Computed values

- Th3Au3Pb4 in I-43d: DFT-r2SCAN E_f -0.6 eV atom⁻¹
- Cu2S in No. 225: DFT-r2SCAN E_f -0.1 eV atom⁻¹ [expt.: Cu2S (phase not stated): formation enthalpy = -79.5 kJ/mol]
- LiBiO2(OH)2 in No. 1: r2SCAN+D4 E_f -1.2 eV atom⁻¹
- MgB2C2 in No. 58: DFT-HSE06 E_f -0.2 eV atom⁻¹
- Pd11AgSn2Te4 in No. 99: DFT-r2SCAN E_f -0.3 eV atom⁻¹
- La3Ru2Sn3 in No. 12: DFT-r2SCAN E_f -0.7 eV atom⁻¹
- Sr21Zn41Si3P40 in No. 1: LAK E_f -0.8 eV atom⁻¹
- Na5InTe3 in No. 14: r2SCANh E_f -0.9 eV atom⁻¹
- SrMgTe2 in P21/c: r2SCAN+rVV10 E_f -1.4 eV atom⁻¹
- Mg2VO3 in No. 164: r2SCAN+U E_f -2.7 eV atom⁻¹
- BiCdO2Br in No. 99: r2SCAN+rVV10 E_f -1.3 eV atom⁻¹
- Nb4Pd7Mo8Se8S16 in R3m: DFT-r2SCAN E_f -0.8 eV atom⁻¹
- ScCu3As2 in No. 164: DFT-r2SCAN E_f -0.5 eV atom⁻¹
- Sc2CCl2 in No. 166: r2SCAN+rVV10 E_f -1.9 eV atom⁻¹
- Bi7As9O24 in P1: DFT-r2SCAN E_f -1.3 eV atom⁻¹
- Au4AlS2 in No. 147: DFT-r2SCAN E_f -0.4 eV atom⁻¹
- Ca2Th2Ge3 in No. 198, non-spin-polarized: DFT-r2SCAN E_f -0.8 eV atom⁻¹
- Pd3Au7 in No. 12: DFT-r2SCAN E_f -0.1 eV atom⁻¹
- K2Ca6As in No. 164: r2SCAN+rVV10 E_f -0.3 eV atom⁻¹
- YAl12 in P63/m: DFT-r2SCAN E_f 0.0 eV atom⁻¹
- Cu15TaNb4S20 in No. 111: DFT-r2SCAN E_f -0.7 eV atom⁻¹
- YCdTiO4F in No. 62: DFT-r2SCAN E_f -3.1 eV atom⁻¹
- SnGeF8 in No. 12: DFT-r2SCAN E_f -2.6 eV atom⁻¹
- Ga8Ti8O27S in P1: DFT-HSE06 E_f -2.5 eV atom⁻¹
- PaW2 in No. 227: DFT-r2SCAN E_f 0.2 eV atom⁻¹
- YAg3Si2O7 in P63/m: DFT-r2SCAN E_f -2.2 eV atom⁻¹
- Cu2NiAlS4 in No. 82: DFT-r2SCAN E_f -0.7 eV atom⁻¹
- Ba2VReO8 in No. 82: DFT-r2SCAN E_f -2.7 eV atom⁻¹
- NiSn3Sb4 in No. 121: HSE06+D3 E_f 0.0 eV atom⁻¹
- Zr3Sn2ON in No. 10: DFT-r2SCAN E_f -1.4 eV atom⁻¹
- ZnCo2N2 in No. 164: DFT-r2SCAN E_f 0.3 eV atom⁻¹
- Mg3In4Se9 in C2: r2SCAN+rVV10 E_f -1.0 eV atom⁻¹